With mBJ, we obtain for monoclinic ScYC3N6 (Cm, #8) a median optical excitation energy of 7.267 eV.

Calculations on AgScS2O8 (C2/m) with r2SCAN meta-GGA yield a median optical excitation energy of 11.09 eV.

With MGGAC, we obtain for tetragonal HfCaN2 (P4/nmm, #129) a median optical excitation energy of 6.686 eV.

With rev-vdW-DF2, we obtain for SbN9 (R-3) (at 0.5 GPa) a median optical excitation energy of 5.093 eV.

With r2SCAN meta-GGA, we obtain for tetragonal Cu2BeGeS4 (I-4, #82) (biaxial ε∥ = -1%, (001) plane) a median optical excitation energy of 5.508 eV, an E_strain of 1.478 meV per atom and a mean in-plane stress (negative in compression) of -1.262 GPa.

Calculations on Ag3HfF7 (R3m) with revTPSS yield a median optical excitation energy of 9.024 eV.

With DFT-LDA, we obtain for Ti4Rh4Bi3As (P-43m) a median optical excitation energy of 2.514 eV.

With DFT-LDA, we obtain for α-germanium(II) sulfide (under +5.4% shear between [010] and [001]) (remark: doubtful: it relaxed to a cell whose proportions differ from the given one's by over 8%) a median optical excitation energy of 3.140 eV, an E_strain of 10.38 meV per atom and a shearing stress of 3.228 GPa.